Calculated properties

Calculations on the etch step (*Si)2(*SiF)SiF + HF(g) → (*Si)2SiF2 + *SiHF (HF breaking the Si-Si dimer bond; doped with As; As in place of a subsurface Si, two bonds from the site) on (2×1) Si(100) with one fluorine atom chemisorbed on each atom of the surface dimers (A_cell = 1.18 nm²) with rev-vdW-DF2//r2SCAN+rVV10 (remark: not checked against measurements; a state is metallic, and so sensitive to the k-mesh; for very heavy doping, and the dopant's effect is uncertain by about 0.1 eV) yield a reaction energy (from the separated reactants to the product) of -1.34 eV.

With optB88-vdW//rev-vdW-DF2, we obtain for the reaction TiF4* + SiI3* → TiF3* + SiFI3* on Si-terminated C54-TiSi2(111) (remark: this method puts whole depositions too far uphill) a reaction energy (each species adsorbed separately) of 0.50 eV.

Calculations on the MoSi2(10-11) surface reaction CH3NH* → CH3N* + H* (hexagonal crystal structure, Si-terminated slab) with r2SCAN+rVV10//rev-vdW-DF2 (remark: not checked against measurements) yield a reaction energy (each species adsorbed separately) of 0.12 eV.

With optB88-vdW//r2SCAN+rVV10, we obtain for the reaction [C2H3O2]* + Ru(dmbd)(CO)3 → [C2H3O2]Ru(dmbd)(CO)2* + CO (Ru(dmbd)(CO)3 = tricarbonyl(2,3-dimethylbutadiene)ruthenium) at a full inhibitor layer of acetic acid (bound by AcOH → C2H3O2* + ½ H2; 7.6 per nm²), less one molecule per cell, on clean Ru(0001) surface (in-plane cell area 1.57 nm²) (remark: not checked against measurements) a reaction energy (from the separated reactants to the separated products) of 1.31 eV.

Calculations on the reaction O-H* + Hf(NMe2)4 → O-Hf(NMe2)3* + HNMe2 (Hf(NMe2)4 = tetrakis(dimethylamido)hafnium) at a full inhibitor layer of methanesulfonic acid (bound by MeSO3H + OH* → CH3SO3* + H2O; 4.2 per nm²), less one molecule per cell, on non-crystalline HfO2 with 6.7 surface OH groups per square nanometer (in-plane cell area 1.19 nm²) with ωB97M-V//r2SCAN+rVV10 (remark: not checked against measurements; one patch of a glass that a learned potential made; the reference layer relaxed to a lower form) yield a reaction energy (from the separated reactants to the adsorbed products) of -0.98 eV.

With r2SCAN+rVV10, we obtain for the reaction 2 SiC4H11O3* → SiC4H10O3* + C4H10 + SiH2O3* at a full inhibitor layer of butyltrihydroxysilane (bound by Si(nBu)(OH)3 → SiC4H11O3* + ½ H2; 5.4 per nm²) on clean W(110) surface (in-plane cell area 1.48 nm²) (remark: this method missed its lab check on layers' densities and losses; other bonds change too; the products may lie far above their lowest places) a reaction energy (to the adsorbed products) of -0.20 eV.

With r2SCAN+rVV10//rev-vdW-DF2, we obtain for the reaction CHNH2* → CHNH* + H* on Si-terminated MnP-type RhSi(011) (axes b < a < c) (remark: not checked against measurements) a reaction energy (each species adsorbed separately) of -0.21 eV.

With r2SCAN+rVV10//rev-vdW-DF2, we obtain for N2H4* → NH2NH* + H* on Mo(110) (remark: not checked against measurements) a reaction energy (each species adsorbed separately) of -1.34 eV.

Calculations on the reaction Mo((CH3)3CN)2(CH3NCH2)(N(CH3)2)* → Mo((CH3)3CN)2(N(CH3)2)* + CH3NCH2* on Si-terminated Mo3Si(110) with optB88-vdW//rev-vdW-DF2 (remark: this method puts whole depositions too far uphill) yield a reaction energy (each species adsorbed separately) of -0.61 eV.

With r2SCAN+rVV10//rev-vdW-DF2, we obtain for the reaction Pt(CH3)(cod)* → Pt(CH3)* + cod* on Si-terminated PtSi(011) (axes b < a < c) (cod: 1,5-cyclooctadiene) (remark: this method puts whole depositions too far uphill) a reaction energy (each species adsorbed separately) of -0.35 eV.

Calculations on scission of CH3NH* into CH2NH* and H* on the (011) face of IrSi terminated by Si (axes b < a < c) with RPBE//rev-vdW-DF2 (remark: not checked against measurements) yield a reaction energy (each species adsorbed separately) of 0.72 eV.

Calculations on SiH(CH3)2* → Si(CH3)2* + H* on Cu(111) with rev-vdW-DF2 (remark: not checked against measurements) yield a reaction energy (each species adsorbed separately) of 0.13 eV.